Calculated properties

| Formula | Case | Method | Remark | Result |
|---|---|---|---|---|
| Ir(111)-(2×2)-O (θ = 1/4, fcc sites) | surface Ir atom (bonded to 9 Ir, and to Cl of the adsorbate; 1.2 Å below the adsorbate-free surface's top heavy atom; one of 3 alike) beside reacted Cl2 (split into 2 × Cl (on Ir)), adsorbed at an areal density of 0.98/nm² | r2SCAN on r2SCAN+rVV10 geometries | other products may be lower | initial-state Bader charge of Ir (no core hole) 0.16 e; final-state Bader charge of Ir, including the core-hole charge -0.03 e; initial-state Ir 4f7/2 CLS range over like atoms (max − min) 0.07 eV |
| zircon (ZrSiO4) | Y atom occupying a Zr lattice site (Y_Zr) | r2SCAN | - | shortest Y–O bond length, q = 0 2.16 Å; yttrium displacement from the lattice site in the 0 charge state 0.09 Å |
| Si0.5Ge0.5(100) surface with OH on the Si atom and H on the Ge atom of every dimer, on alternating sides of the dimer row | etch step (*Ge)(*GeH)(*Si)Si(OH) + HF(g) → (*Ge)(*Si)SiF(OH) + *GeH2 (HF breaking the Si-Ge dimer bond), central Si, starting bonds to O/Si/Ge/Ge = 1.66/2.36/2.40/2.46 Å, dissociation of the 2.46 Å bond, 1.22 nm² per cell | r2SCAN+rVV10 | its k-points omit Γ, so the gap may be too wide; one random arrangement of the alloy | calculated E_gap (thin slab, incl. surface states, before reaction) 1.49 eV; calculated energy gap Eg of the thin slab with its surface states at the transition state 1.46 eV; calculated bandgap of the thin slab with surface states in the adsorbed-product configuration 1.55 eV |
| hydroxylated α-cristobalite SiO2(101) with 4.9 single silanols per nm² | reaction Zn-O-H* + Hf(NMe2)4 → Zn-O-Hf(NMe2)3* + HNMe2 (next cycle's ligand exchange; following O-H* + ZnMe2 → O-ZnMe* + CH4 and then O-ZnMe* + H2O → O-Zn(OH)* + CH4; the grafted Zn is bonded to one O and one OH of the surface), 1.63 nm² surface cell | RPBE//r2SCAN+rVV10 | r2SCAN+rVV10 missed its lab check on barriers; a barrierless path may exist; a lower path may exist | Ea (relative to the adsorbed state) 0.31 eV; relative energy of the transition state (zero = separated reactants) 0.11 eV; reverse barrier height with respect to the products in their adsorbed state 1.23 eV; overall energy barrier including desorption (largest rise from any state to a later one) 0.31 eV |
| elementary step CH3CHCH2* + * → CH3CHCH* + H* on Ru(0001) | - | optB88-vdW//rev-vdW-DF2 | the same calculation in rev-vdW-DF2 missed its lab check | activation energy from the adsorbed reactant 0.29 eV; ETS − E(gas-phase reactant) -1.03 eV |
| a-InGaZnO4 with 6.9 OH/nm² | reaction O-ZrCl3* + H2O → O-ZrCl2(OH)* + HCl (co-reactant's ligand exchange; following O-H* + ZrCl4 → O-ZrCl3* + HCl; the grafted Zr is bonded to one O and one OH of the surface), 1.16 nm² surface cell | transition-state theory on rev-vdW-DF2//r2SCAN+rVV10 | r2SCAN+rVV10 missed its lab check on barriers; a higher saddle may lie on the way; one patch of a glass that a learned potential made; other bonds change too; the products lie above the transition state; the reference surface relaxed to a lower form | log₁₀ of the rate of crossing the barrier from the gas, per free site, in s⁻¹, at p = 1 Torr and T = 200 °C 1.7; log₁₀ of the rate of crossing the barrier from the gas, per free site, in s⁻¹, at p = 1 Torr and T = 300 °C 2.0; log₁₀ of the rate of crossing the barrier from the gas, per free site, in s⁻¹, at p = 1 Torr and T = 400 °C 2.2; log k (base 10, s⁻¹) referenced to the adsorbed state, T = 100 °C 0.7; log k (base 10, s⁻¹) referenced to the adsorbed state, T = 200 °C 3.4; log k (base 10, s⁻¹) referenced to the adsorbed state, T = 300 °C 5.2 |
| formation of MoF* and N* from MoNF* on the Mo/N-terminated β-Mo2N(001) slab | - | RPBE//rev-vdW-DF2 | the surface itself rearranges | activation energy from the adsorbed reactant 0.88 eV |
| the reaction SiHN(C(CH3)(NCH(CH3)2))(CH(CH3)2)* → SiN(C(CH3)(NCH(CH3)2))(CH(CH3)2)* + H* on Ni-terminated δ-Ni2Si(100) (axes b < a < c) | - | harmonic transition-state theory on r2SCAN+rVV10//rev-vdW-DF2 | the same calculation in rev-vdW-DF2 missed its lab check on barriers; the surface itself rearranges | log10 of the rate constant of the forward reaction in s⁻¹ at 200 °C 10.8; log10 of the rate constant of the forward reaction in s⁻¹ at 300 °C 11.3; log10 of the rate constant of the forward reaction in s⁻¹ at 400 °C 11.7; common logarithm of the rate constant of the back reaction in s⁻¹ per site, at 300 °C and unit coverages 11.9 |
| gas-phase dissociative electron attachment e⁻ + Et2O → OEt + C2H5⁻ | parent molecule: diethyl ether | B2GP-PLYP-D3(BJ)//ωB97X-D3(BJ) | not checked against measurements; a structure keeps a stray imaginary mode | reaction threshold energy from thermochemistry at 0 K 3.84 eV |
| an intermediate of the gas-phase oxidative addition RhCl(CO) + SiH2Cl2 → RhH(SiHCl2)Cl(CO) | triplet, with both the old and the new bonds | r2SCAN-D4//ωB97X-D3(BJ) | not checked against measurements | 298 K enthalpy referenced to the isolated reactants -63.0 kJ mol⁻¹ |
| CH3NCO/Cu(111) | - | rev-vdW-DF2 | this method missed its lab check | adsorption energy E_ads (negative = bound) -0.41 eV; formation energy relative to CH4(g), NH3(g), H2O(g) and H2(g) 3.28 eV |
| diamond cubic Si | substitutional Zn paired with a Li interstitial defect (Zn_Si–Li_i), total magnetization (μB): 1 for q = 0, 0 for q = -1 | HSE06 | - | ΔQ in the one-dimensional configuration coordinate diagram (0/-1) 1.31 amu^½ Å; largest atomic displacement between the 0 and -1 charge states 0.09 Å |